According to HSE, monoclinic C12H10Cu2N4O8 (P21/c, No. 14) has a calculated band gap of the monolayer of 3.27 eV.